At the SevenNet-0 (machine-learned potential) level, Y2ScCu9 in R-3m shows a volume of 15.5 Å³ per atom.